Simulation summary

Calculations on Sc6GeAs3S2 (C2/m) with r²SCAN yield an average imaginary part of the interband relative permittivity (800–2500 nm) of 9.2.
Calculations on Ti5VMn4 (P4/mmm) with r²SCAN yield an average imaginary part of the interband relative permittivity (800–2500 nm) of 32.
With r²SCAN, we obtain for Zr12InAl3 (P4/mmm) an average imaginary part of the interband relative permittivity (800–2500 nm) of 50.
Calculations on ScCoRuP2 (I-4m2) with r²SCAN yield an average imaginary part of the interband relative permittivity (800–2500 nm) of 30.
With r²SCAN, we obtain for HfTiInC (P-6m2) an average imaginary part of the interband relative permittivity (800–2500 nm) of 23.
With r²SCAN, we obtain for Sc2CoRh (P4/mmm) an average imaginary part of the interband relative permittivity (800–2500 nm) of 37.
Calculations on Ca3In2Sn3 (Cmcm) with r²SCAN yield an average imaginary part of the interband relative permittivity (800–2500 nm) of 31.
Calculations on La3Pd4Ge4 (Immm) with r²SCAN yield an average imaginary part of the interband relative permittivity (800–2500 nm) of 32.
Calculations on TiRh4Zn2Sn (P4/mmm) with r²SCAN yield an average imaginary part of the interband relative permittivity (800–2500 nm) of 20.
With r²SCAN, we obtain for Sr7Sn3O2 (Cmmm) an average imaginary part of the interband relative permittivity (800–2500 nm) of 10.
With r²SCAN, we obtain for Zr5AuSb3 (P63/mcm) an average imaginary part of the interband relative permittivity (800–2500 nm) of 38.
Calculations on Pd4Au3Ga2 (C2/m) with r²SCAN yield an average imaginary part of the interband relative permittivity (800–2500 nm) of 31.
Calculations on Mg2TiRh5B2 (P4/mbm) with r²SCAN yield an average imaginary part of the interband relative permittivity (800–2500 nm) of 33.
Calculations on ScZrSb2 (R-3m) with r²SCAN+rVV10 yield an average imaginary part of the interband relative permittivity (800–2500 nm) of 12.
Calculations on Ba2Ag4SnSb3 (P-4m2) with r²SCAN+rVV10 yield an average imaginary part of the interband relative permittivity (800–2500 nm) of 24.
With r²SCAN, we obtain for Y2RuAuGa4 (Amm2) an average imaginary part of the interband relative permittivity (800–2500 nm) of 29.
Calculations on rock-salt tin monophosphide (Fm-3m) with r²SCAN yield an average imaginary part of the interband relative permittivity (800–2500 nm) of 0.18.
With r²SCAN, we obtain for Y2In3 (Cmce) an average imaginary part of the interband relative permittivity (800–2500 nm) of 26.
With r²SCAN, we obtain for ScTi2P (Cmcm) an average imaginary part of the interband relative permittivity (800–2500 nm) of 33.
With r²SCAN, we obtain for MoRh2Al8 (Immm) an average imaginary part of the interband relative permittivity (800–2500 nm) of 19.
With r²SCAN+rVV10, we obtain for Sn2TaSe6 (C2/m) an average imaginary part of the interband relative permittivity (800–2500 nm) of 6.3.
Calculations on Sc4Co3Ga (P4/mmm) with r²SCAN yield an average imaginary part of the interband relative permittivity (800–2500 nm) of 18.
Calculations on ScPd6Sb2 (C2/m) with r²SCAN yield an average imaginary part of the interband relative permittivity (800–2500 nm) of 36.
Calculations on AgAuTe (C2/m) with r²SCAN+rVV10 yield an average imaginary part of the interband relative permittivity (800–2500 nm) of 3.3.
Calculations on NdCoAsO (P4/nmm) with r²SCAN yield an average imaginary part of the interband relative permittivity (800–2500 nm) of 4.9.
Calculations on MnFe2NiN (P4/mmm) with r²SCAN yield an average imaginary part of the interband relative permittivity (800–2500 nm) of 27.
With r²SCAN, we obtain for ZrPtAl (P-62c) an average imaginary part of the interband relative permittivity (800–2500 nm) of 29.
Calculations on VMoRhIr (Pmmm) with r²SCAN yield an average imaginary part of the interband relative permittivity (800–2500 nm) of 31.
With r²SCAN, we obtain for Zr4PdC2 (Cmcm) an average imaginary part of the interband relative permittivity (800–2500 nm) of 34.
With r²SCAN, we obtain for Y3RuIn3Si2 (P-62m) an average imaginary part of the interband relative permittivity (800–2500 nm) of 18.
With r²SCAN+rVV10, we obtain for Ca3La5Se8 (R-3m) an average imaginary part of the interband relative permittivity (800–2500 nm) of 7.1.
Calculations on Sr2NiAs2 (C2/m) with r²SCAN yield an average imaginary part of the interband relative permittivity (800–2500 nm) of 7.9.